First-principles data

| Compound | Space group | Method | Result |
|---|---|---|---|
| ScRh3Si2 | Imma, #74 | r2SCAN | states at the Fermi level 0.19 per eV per atom |
| Ag3Sn | Pm-3m, #221 | r2SCAN | electrons per atom (filled shells, Ag 4d) 9.8; band centre from the Fermi level (filled shells, Ag 4d) -5.01 eV; electrons per atom (filled shells, Sn 5s) 1.7; band centre from the Fermi level (filled shells, Sn 5s) -7.41 eV; electrons per atom (filled shells, Sn 5p) 3.1; band centre from the Fermi level (filled shells, Sn 5p) -3.31 eV |
| MnH3C7O3 | P-1 | r²SCAN+SOC | valence spin splitting 0.00 meV; valence spin splitting coefficient α 0.00 eV Å; conduction spin splitting 0.00 meV; conduction spin splitting coefficient α 0.00 eV Å |
| K2BaHgSb2 | Pmc21 | r²SCAN+rVV10 | distance to the next valence band 0.02 eV |
| FrIn5S8 | C2/m, #12 | r²SCAN+SOC | valence spin splitting 0.00 meV; valence spin splitting coefficient α 0.00 eV Å; conduction spin splitting 0.00 meV; conduction spin splitting coefficient α 0.00 eV Å |
| Nb2W3Mo2 | C2/m, #12 | r2SCAN | interband ε2 (0.5 eV) 45; interband ε2 (0.75 eV) 33; interband ε2 (1 eV) 37; interband ε2 (1.25 eV) 35; interband ε2 (1.5 eV) 30; interband ε2 (2 eV) 25 |
| SrAg(SO4)2 | P-1 | r2SCAN | field gradient Vzz (S) -1.36 ×10²¹ V/m²; field gradient's asymmetry (S) 0.64; quadrupole coupling size (S) 2.28 MHz; highest NQR line (S) 1.22 MHz |
| TaNb5W2 | I4/mmm | r2SCAN | shear modulus 41.0 GPa; Young's modulus 115 GPa; Poisson ratio 0.41; density 12.1 g/cm³; hydrostatic bulk modulus 206 GPa; universal anisotropy index 0.85 |
| LaPt | Cmcm, #63 | r2SCAN | volume 25.3 Å³/atom |
| K2TaBr6 | P21/c, #14 | r²SCAN+rVV10 | nearest neighbours (Ta–Br) 2.55 Å; nearest neighbours (K–Br) 3.29 Å |
| Cs2Se2O5 | Cm, #8 | r²SCAN+rVV10 | calculated band gap 3.91 eV |
| Sr5Ru2N7 | P-1, #2 | r2SCAN | mean Bader charge (Sr) 1.49 e; mean Bader charge (Ru) 1.27 e; mean Bader charge (N) -1.42 e |
| NdPS4 | I41/acd, #142 | r2SCAN | mean electron mass 2.10 m_e |
| LaU2O7 | P21/m, #11 | r²SCAN+U | electrons per atom (filled shells, U 5f) 2.4; band centre from the valence band top (filled shells, U 5f) -2.63 eV; electrons per atom (filled shells, O 2p) 4.6; band centre from the valence band top (filled shells, O 2p) -3.40 eV |
| BaSnI4 | C2/m | r²SCAN+rVV10 | electrons per atom (filled shells, Ba 5p) 6.0; band centre from the valence band top (filled shells, Ba 5p) -12.67 eV; electrons per atom (filled shells, Sn 5s) 2.0; band centre from the valence band top (filled shells, Sn 5s) -5.25 eV; electrons per atom (filled shells, Sn 5p) 1.7; electrons per atom (filled shells, I 5p) 5.5 |
| SnV(PO4)2 | P21/m | r²SCAN+U | elastic constant (C46) 5.7 GPa |